Simulation summary

Q: What does HISS give for the ZrNiSi2 (001) surface (Cmcm, orthorhombic) (5.7 Å thick)?
A: The density of states within about 0.2 eV of the Fermi energy is 0.438 states/eV per atom.

Task: estimate the MS-B86bl result for ZrRuAl (P-62m, hexagonal).
Answer: density of states within about 0.2 eV of the Fermi energy 0.730 states/eV per atom

Q: What does DFT-PBEsol give for the C49 titanium disilicide (110) surface (Cmcm, orthorhombic) (10.2 Å thick)?
A: The density of states within about 0.2 eV of the Fermi energy is 0.477 states/eV per atom.

Q: What does DFT (LDA) give for a slab model of the (11-20) surface of CaLa2P (film thickness ~8 Å, plane indexed on the ordered lattice)?
A: The density of states within about 0.2 eV of the Fermi energy is 1.311 states/eV per atom.

Task: estimate the DFT-r2SCAN result for the (010) surface of Y3Co2Sn3 (C2/m) (4.3 Å film).
Answer: density of states within about 0.2 eV of the Fermi energy 0.803 states/eV per atom

Q: What does BLYP give for the (110) surface of Ta5Ru (P4/mmm) (11.3 Å film)?
A: The density of states within about 0.2 eV of the Fermi energy is 1.001 states/eV per atom.

Q: What does optPBE-vdW give for CrCoPt2 (I4/mmm, tetragonal) (remark: not the ground state)?
A: The density of states within about 0.2 eV of the Fermi energy is 1.070 states/eV per atom, the mean magnitude of the group velocity on the Fermi surface is 2.596 10⁵ m/s, the spin polarization near EF is 29.06 % and the maximum spin magnetic moment on a single atom is 1.825 μB.

Task: estimate the GAM result for the (100) surface of CaRuAsF (P4/nmm) (12.1 Å film).
Answer: density of states within about 0.2 eV of the Fermi energy 0.319 states/eV per atom

Task: estimate the SG4 result for BaRhZn2 (R3m, rhombohedral).
Answer: density of states within about 0.2 eV of the Fermi energy 0.518 states/eV per atom and mean magnitude of the group velocity on the Fermi surface 4.132 10⁵ m/s

Q: What does DFT-HSE06 give for the Ca2Pt2In (010) surface (C2/c, monoclinic) (5.6 Å thick)?
A: The density of states within about 0.2 eV of the Fermi energy is 0.362 states/eV per atom.

Q: What does DFT-r2SCAN give for the Nb3WMo8 (001) surface (Immm, orthorhombic) (14.2 Å thick)?
A: The density of states within about 0.2 eV of the Fermi energy is 0.670 states/eV per atom.

Task: estimate the DFT-HSE06 result for the (001) surface of Ti2MoC3 (Pnma) (4.6 Å film) (remark: doubtful).
Answer: density of states within about 0.2 eV of the Fermi energy 0.305 states/eV per atom

Task: estimate the DFT-PBEsol result for the hexagonal zirconium monoxide (10-10) surface (7.6 Å thick).
Answer: density of states within about 0.2 eV of the Fermi energy 0.591 states/eV per atom

Q: What does DFT-PBEsol give for the MnCo3Al4 (110) surface (P4/mmm, tetragonal) (6.0 Å thick)?
A: The density of states within about 0.2 eV of the Fermi energy is 0.753 states/eV per atom, the spin polarization near EF is -16.87 % and the maximum spin magnetic moment on a single atom is 2.985 μB.

Task: estimate the BEEF-vdW result for HfZrTaSe6 (R3).
Answer: density of states within about 0.2 eV of the Fermi energy 0.420 states/eV per atom

Q: What does DFT-PBEsol give for HfTaCN (P3m1, trigonal)?
A: The density of states within about 0.2 eV of the Fermi energy is 0.201 states/eV per atom and the mean magnitude of the group velocity on the Fermi surface is 5.018 10⁵ m/s.